Simulation summary

Ca2Mg3Ir2Ga (space group Cm) by r2SCAN -> electrons per atom (filled shells, Ir 5d) 8.7, band centre from the Fermi level (filled shells, Ir 5d) -2.27 eV, electrons per atom (filled shells, Ga 4s) 1.5, band centre from the Fermi level (filled shells, Ga 4s) -6.59 eV, electrons per atom (filled shells, Ga 4p) 2.7, band centre from the Fermi level (filled shells, Ga 4p) -2.99 eV
NbO₂F (space group No. 74) by r2SCAN shifted to the HSE06 gap -> refractive index at 589 nm (along a) 2.33, refractive index at 589 nm (along b) 2.05, refractive index at 589 nm (along c) 1.96
La₄RuPt (space group No. 15) by r2SCAN -> mean Bader charge (La) 1.10 e, mean Bader charge (Ru) -2.13 e, mean Bader charge (Pt) -2.27 e
ScTaFe2 (space group Fm-3m) by r2SCAN -> nearest neighbours (Sc–Fe) 2.66 Å, nearest neighbours (Ta–Fe) 2.66 Å
C12H10N2S2 (space group P21) by r2SCAN+rVV10 -> electron density of states mass 15 m_e, effective density of conduction states at 300 K 1.5e+21 per cm³, distance to the next conduction band 0.00 eV, hole mass 6.8 m_e, hole density of states mass 5.2 m_e, effective density of valence states at 300 K 2.9e+20 per cm³
TiNbPt₂ (space group No. 65) by r2SCAN -> sizes of spin moments (with spin-orbit coupling, Ti) 0.53 μB
CoIrGa₂ (space group No. 123) by r2SCAN -> volume 13.1 Å³/atom
YAu₄Ga (space group No. 10) by r2SCAN -> reflectance (450 nm) 60 %, reflectance (550 nm) 69 %, reflectance (633 nm) 71 %, reflectance (650 nm) 72 %